Computed values

Within r2SCAN meta-GGA, a Zn atom (bonded to 5 O; 2.54 Å from the defect) at interstitial H (charge +1; as a hydroxyl; nearest metals Zn at 2.5 Å, Ga at 2.5 Å, Ga at 2.6 Å, Zn at 2.6 Å and Ga at 2.7 Å) in amorphous indium gallium zinc oxide with an atomic ratio of In:Ga:Zn = 1:4:1 (remark: not checked against measurements; a learned potential made the glass; without the cell's charged background, about 0.2 eV higher per unit of positive charge; with the core hole its sign may differ) is found to have an initial-state Zn 1s binding-energy shift (relative to its element's mean in the defect-free film) of -0.10 eV and an initial-state Zn 1s binding-energy shift (relative to the same atom without the defect) of 0.32 eV.
Within r2SCAN meta-GGA, a Zn atom (bonded to 4 O; 3.64 Å from the defect) at an O vacancy holding one H (charge -1; as H on metal; the missing O was bonded to 2 In and 2 Zn; nearest metals Zn at 1.7 Å, In at 1.8 Å, Zn at 2.0 Å, In at 2.4 Å and In at 3.5 Å) in amorphous indium gallium zinc oxide with an atomic ratio of In:Ga:Zn = 2:1:3 (remark: not checked against measurements; a learned potential made the glass; it may ionize in a larger cell; metals trap two of the electrons, and in HSE06 such forms are almost never as stable as charge +1; without the cell's charged background, about 0.2 eV higher per unit of positive charge; with the core hole its sign may differ) is found to have an initial-state Zn 1s binding-energy shift (relative to its element's mean in the defect-free film) of -0.07 eV and an initial-state Zn 1s binding-energy shift (relative to the same atom without the defect) of -0.13 eV.
Within r2SCAN meta-GGA, a Zn atom (bonded to 4 O; 3.62 Å from the defect) at an O vacancy with one H 3.4 Å away (charge -1; as H on metal; the missing O was bonded to 3 In and 1 Zn; the metals nearest to the vacant site are In at 1.7 Å, Zn at 2.0 Å, Zn at 2.2 Å, Zn at 2.7 Å and Zn at 3.0 Å) in amorphous In-Zn oxide (In:Zn = 1:3) (remark: not checked against measurements; a learned potential made the glass; it may ionize in a larger cell; metals trap two of the electrons, and in HSE06 such forms are almost never as stable as charge +1; without the cell's charged background, about 0.2 eV higher per unit of positive charge; with the core hole its sign may differ) is found to have an initial-state Zn 1s binding-energy shift (relative to its element's mean in the defect-free film) of -0.09 eV and an initial-state Zn 1s binding-energy shift (relative to the same atom without the defect) of 0.22 eV.
A Zn atom (bonded to 4 O; 3.74 Å from the defect) at an O vacancy (charge 0; the missing O was bonded to 1 Ga and 2 Zn; nearest metals Zn at 1.4 Å, Ga at 1.7 Å, Zn at 1.9 Å, Ga at 3.1 Å and Ga at 3.4 Å) in non-crystalline Ga-Zn oxide of metal composition Ga:Zn = 1:1 was studied in r2SCAN meta-GGA (remark: not checked against measurements; a learned potential made the glass; with the core hole its sign may differ), where its initial-state Zn 1s binding-energy shift (relative to its element's mean in the defect-free film) equals 0.09 eV and its initial-state Zn 1s binding-energy shift (relative to the same atom without the defect) equals 0.05 eV.
A Zn atom (bonded to 4 O; 3.64 Å from the defect) at interstitial H (charge +1; as a hydroxyl; nearest metals In at 2.6 Å, In at 2.7 Å, In at 2.7 Å, Ga at 2.8 Å and In at 3.0 Å) in amorphous In-Ga-Zn oxide (In:Ga:Zn = 3:2:1) was studied in r2SCAN meta-GGA (remark: not checked against measurements; a learned potential made the glass; without the cell's charged background, about 0.2 eV higher per unit of positive charge; with the core hole its sign may differ), where its initial-state Zn 1s binding-energy shift (relative to its element's mean in the defect-free film) equals 0.60 eV and its initial-state Zn 1s binding-energy shift (relative to the same atom without the defect) equals 0.25 eV.
Within r2SCAN meta-GGA, a Zn atom (bonded to 4 O; 3.43 Å from the defect) at interstitial H (charge -1; as a hydroxyl; nearest metals In at 2.5 Å, Zn at 2.6 Å, In at 2.7 Å, In at 2.7 Å and Zn at 2.8 Å) in amorphous indium gallium zinc oxide with an atomic ratio of In:Ga:Zn = 1:2:1 (remark: not checked against measurements; a learned potential made the glass; it may ionize in a larger cell; metals trap two of the electrons, and in HSE06 such forms are almost never as stable as charge +1; includes a lasting rearrangement of the glass; without the cell's charged background, about 0.2 eV higher per unit of positive charge; with the core hole its sign may differ) is found to have an initial-state Zn 1s binding-energy shift (relative to its element's mean in the defect-free film) of -0.43 eV and an initial-state Zn 1s binding-energy shift (relative to the same atom without the defect) of -0.65 eV.
A Zn atom (bonded to 4 O; 3.60 Å from the defect) at an O vacancy holding one H (charge +1; as H on metal; the missing O was bonded to 1 Ga and 2 Zn; nearest metals Ga at 1.8 Å, Zn at 1.9 Å, Zn at 2.4 Å, Zn at 3.3 Å and Zn at 3.6 Å) in amorphous Ga-Zn oxide (Ga:Zn = 1:5) was studied in r2SCAN meta-GGA (remark: not checked against measurements; a learned potential made the glass; without the cell's charged background, about 0.2 eV higher per unit of positive charge; with the core hole its sign may differ), where its initial-state Zn 1s binding-energy shift (relative to its element's mean in the defect-free film) equals 0.47 eV and its initial-state Zn 1s binding-energy shift (relative to the same atom without the defect) equals 0.14 eV.
Within r2SCAN meta-GGA, a Zn atom (bonded to 4 O; 3.75 Å from the defect) at an O vacancy (charge 0; the missing O was bonded to 2 Ga and 1 Zn; nearest metals Ga at 1.5 Å, Ga at 1.6 Å, Zn at 2.4 Å, Zn at 3.1 Å and Ga at 3.2 Å) in non-crystalline Ga-Zn oxide of metal composition Ga:Zn = 2:1 (remark: not checked against measurements; a learned potential made the glass; with the core hole its sign may differ) is found to have an initial-state Zn 1s binding-energy shift (relative to its element's mean in the defect-free film) of 0.10 eV and an initial-state Zn 1s binding-energy shift (relative to the same atom without the defect) of -0.13 eV.
A Zn atom (bonded to 4 O; 3.29 Å from the defect) at an O vacancy with one H 4.1 Å away (charge -1; as H on metal; the missing O was bonded to 2 In and 2 Zn; the metals nearest to the vacant site are Zn at 1.6 Å, In at 1.8 Å, In at 2.5 Å, In at 3.1 Å and Zn at 3.3 Å) in amorphous In-Zn oxide (In:Zn = 1:1) was studied in r2SCAN meta-GGA (remark: not checked against measurements; a learned potential made the glass; metals trap two of the electrons, and in HSE06 such forms are almost never as stable as charge +1; without the cell's charged background, about 0.2 eV higher per unit of positive charge; with the core hole its sign may differ), where its initial-state Zn 1s binding-energy shift (relative to its element's mean in the defect-free film) equals -0.08 eV and its initial-state Zn 1s binding-energy shift (relative to the same atom without the defect) equals 0.17 eV.
A Zn atom (bonded to 4 O; 2.62 Å from the defect) at interstitial H (charge -1; as H on metal; nearest metals Zn at 1.7 Å, In at 1.9 Å, Zn at 2.6 Å, In at 3.2 Å and In at 3.3 Å) in amorphous indium gallium zinc oxide with an atomic ratio of In:Ga:Zn = 5:1:3 was studied in r2SCAN meta-GGA (remark: not checked against measurements; a learned potential made the glass; usually not the lowest form at this charge; includes a lasting rearrangement of the glass; without the cell's charged background, about 0.2 eV higher per unit of positive charge; with the core hole its sign may differ), where its initial-state Zn 1s binding-energy shift (relative to its element's mean in the defect-free film) equals -0.28 eV and its initial-state Zn 1s binding-energy shift (relative to the same atom without the defect) equals -0.46 eV.
A Zn atom (neighbours O at 1.99, 2.00 and 2.06 Å; H at 1.62 Å; nearest metal In at 3.13 Å; 1.62 Å from the defect) at an O vacancy holding one H (charge +1; as H on metal; the missing O was bonded to 2 In and 1 Zn; nearest metals Zn at 1.9 Å, In at 2.2 Å, In at 2.6 Å, Zn at 2.7 Å and In at 3.3 Å) in non-crystalline In-Zn oxide of metal composition In:Zn = 5:1 was studied in r2SCAN meta-GGA (remark: not checked against measurements; a learned potential made the glass; includes a lasting rearrangement of the glass; without the cell's charged background, about 0.2 eV higher per unit of positive charge; with the core hole its sign may differ), where its initial-state Zn 1s binding-energy shift (relative to its element's mean in the defect-free film) equals 0.66 eV and its initial-state Zn 1s binding-energy shift (relative to the same atom without the defect) equals 0.75 eV.
A Zn atom (bonded to 4 O; to 5 O without the defect; 2.57 Å from the defect) at an O vacancy with one H 3.1 Å away (charge -1; as H on metal; the missing O was bonded to 1 Ga and 2 Zn; the metals nearest to the vacant site are Zn at 1.6 Å, Ga at 1.6 Å, Zn at 2.2 Å, Zn at 2.6 Å and In at 3.3 Å) in amorphous In-Ga-Zn oxide (In:Ga:Zn = 2:1:1) was studied in r2SCAN meta-GGA (remark: not checked against measurements; a learned potential made the glass; the structure isn't a minimum in HSE06; it may ionize in a larger cell; metals trap two of the electrons, and in HSE06 such forms are almost never as stable as charge +1; without the cell's charged background, about 0.2 eV higher per unit of positive charge; with the core hole its sign may differ), where its initial-state Zn 1s binding-energy shift (relative to its element's mean in the defect-free film) equals 0.18 eV and its initial-state Zn 1s binding-energy shift (relative to the same atom without the defect) equals 0.15 eV.
Within r2SCAN meta-GGA, a Zn atom (bonded to 4 O; 2.80 Å from the defect) at an O vacancy holding two H (charge +2; as one H on metal and a hydroxyl; the missing O was bonded to 2 In and 1 Ga; nearest metals Ga at 1.7 Å, In at 2.3 Å, In at 2.9 Å, In at 3.3 Å and Zn at 3.4 Å) in amorphous indium gallium zinc oxide with an atomic ratio of In:Ga:Zn = 3:1:1 (remark: not checked against measurements; a learned potential made the glass; includes a lasting rearrangement of the glass; without the cell's charged background, about 0.2 eV higher per unit of positive charge; with the core hole its sign may differ) is found to have an initial-state Zn 1s binding-energy shift (relative to its element's mean in the defect-free film) of -0.12 eV and an initial-state Zn 1s binding-energy shift (relative to the same atom without the defect) of 0.37 eV.
A Zn atom (bonded to 4 O; to 5 O without the defect; 3.60 Å from the defect) at interstitial H (charge -1; as a hydroxyl; nearest metals Ga at 2.3 Å, Ga at 2.4 Å, In at 2.7 Å, In at 2.8 Å and In at 3.0 Å) in amorphous indium gallium zinc oxide with an atomic ratio of In:Ga:Zn = 2:3:1 was studied in r2SCAN meta-GGA (remark: not checked against measurements; a learned potential made the glass; metals trap two of the electrons, and in HSE06 such forms are almost never as stable as charge +1; includes a lasting rearrangement of the glass; without the cell's charged background, about 0.2 eV higher per unit of positive charge; with the core hole its sign may differ), where its initial-state Zn 1s binding-energy shift (relative to its element's mean in the defect-free film) equals -0.35 eV and its initial-state Zn 1s binding-energy shift (relative to the same atom without the defect) equals -0.55 eV.
Within r2SCAN meta-GGA, a Zn atom (bonded to 4 O; 3.18 Å from the defect) at interstitial H (charge +1; as a hydroxyl; nearest metals In at 2.5 Å, In at 2.6 Å, In at 2.7 Å, Ga at 2.7 Å and Zn at 3.0 Å) in amorphous indium gallium zinc oxide with an atomic ratio of In:Ga:Zn = 5:1:6 (remark: not checked against measurements; a learned potential made the glass; without the cell's charged background, about 0.2 eV higher per unit of positive charge; with the core hole its sign may differ) is found to have an initial-state Zn 1s binding-energy shift (relative to its element's mean in the defect-free film) of 0.01 eV and an initial-state Zn 1s binding-energy shift (relative to the same atom without the defect) of -0.12 eV.
A Zn atom (bonded to 4 O; 3.30 Å from the defect) at an O vacancy (charge +2; the missing O was bonded to 2 In and 2 Zn; nearest metals Zn at 2.1 Å, In at 2.2 Å, In at 2.3 Å, Zn at 2.5 Å and Ga at 2.7 Å) in a-InGaZnO4 cooled at a rate of 3 × 10¹² K/s was studied in r2SCAN meta-GGA (remark: not checked against measurements; a learned potential made the glass; includes a lasting rearrangement of the glass; without the cell's charged background, about 0.2 eV higher per unit of positive charge; with the core hole its sign may differ), where its initial-state Zn 1s binding-energy shift (relative to its element's mean in the defect-free film) equals -0.44 eV and its initial-state Zn 1s binding-energy shift (relative to the same atom without the defect) equals 0.33 eV.
Within r2SCAN meta-GGA, a Zn atom (bonded to 4 O; 3.79 Å from the defect) at an O vacancy holding one H (charge -1; as H on metal; the missing O was bonded to 4 Zn; nearest metals Zn at 1.7 Å, Zn at 1.8 Å, Zn at 1.9 Å, Zn at 2.1 Å and Zn at 3.2 Å) in non-crystalline In-Zn oxide of metal composition In:Zn = 1:5 (remark: not checked against measurements; a learned potential made the glass; it may ionize in a larger cell; metals trap two of the electrons, and in HSE06 such forms are almost never as stable as charge +1; without the cell's charged background, about 0.2 eV higher per unit of positive charge; with the core hole its sign may differ) is found to have an initial-state Zn 1s binding-energy shift (relative to its element's mean in the defect-free film) of 0.17 eV and an initial-state Zn 1s binding-energy shift (relative to the same atom without the defect) of 0.01 eV.
A Zn atom (bonded to 4 O; to 5 O without the defect; 2.85 Å from the defect) at an O vacancy (charge +2; the missing O was bonded to 1 Ga and 3 Zn; nearest metals Zn at 1.7 Å, Ga at 2.3 Å, Ga at 2.6 Å, Zn at 2.8 Å and Zn at 2.8 Å) in amorphous indium gallium zinc oxide with an atomic ratio of In:Ga:Zn = 1:3:6 was studied in r2SCAN meta-GGA (remark: not checked against measurements; a learned potential made the glass; includes a lasting rearrangement of the glass; without the cell's charged background, about 0.2 eV higher per unit of positive charge; with the core hole its sign may differ), where its initial-state Zn 1s binding-energy shift (relative to its element's mean in the defect-free film) equals 0.21 eV and its initial-state Zn 1s binding-energy shift (relative to the same atom without the defect) equals -0.07 eV.
Within r2SCAN meta-GGA, a Zn atom (bonded to 5 O; 3.85 Å from the defect) at an O vacancy holding one H (charge +1; as H on metal; the missing O was bonded to 4 In; nearest metals In at 1.9 Å, In at 2.1 Å, In at 2.4 Å, In at 2.6 Å and In at 3.3 Å) in non-crystalline In-Zn oxide of metal composition In:Zn = 2:1 (remark: not checked against measurements; a learned potential made the glass; without the cell's charged background, about 0.2 eV higher per unit of positive charge; with the core hole its sign may differ) is found to have an initial-state Zn 1s binding-energy shift (relative to its element's mean in the defect-free film) of -0.16 eV and an initial-state Zn 1s binding-energy shift (relative to the same atom without the defect) of 0.02 eV.
A Zn atom (bonded to 4 O; 2.64 Å from the defect) at interstitial H (charge -1; as a hydroxyl; nearest metals Zn at 2.4 Å, In at 2.5 Å, Zn at 2.6 Å, In at 2.7 Å and Zn at 2.7 Å) in amorphous In-Zn oxide (In:Zn = 1:2) was studied in r2SCAN meta-GGA (remark: not checked against measurements; a learned potential made the glass; it may ionize in a larger cell; metals trap two of the electrons, and in HSE06 such forms are almost never as stable as charge +1; without the cell's charged background, about 0.2 eV higher per unit of positive charge; with the core hole its sign may differ), where its initial-state Zn 1s binding-energy shift (relative to its element's mean in the defect-free film) equals 0.13 eV and its initial-state Zn 1s binding-energy shift (relative to the same atom without the defect) equals 0.09 eV.
Within r2SCAN meta-GGA, a Zn atom (bonded to 4 O; to 5 O without the defect; 3.68 Å from the defect) at interstitial H (charge +1; as a hydroxyl; nearest metals Zn at 2.3 Å, Zn at 2.5 Å, Ga at 2.6 Å, Zn at 2.8 Å and Zn at 2.9 Å) in non-crystalline Ga-Zn oxide of metal composition Ga:Zn = 1:2 (remark: not checked against measurements; a learned potential made the glass; without the cell's charged background, about 0.2 eV higher per unit of positive charge; with the core hole its sign may differ) is found to have an initial-state Zn 1s binding-energy shift (relative to its element's mean in the defect-free film) of -0.38 eV and an initial-state Zn 1s binding-energy shift (relative to the same atom without the defect) of 0.10 eV.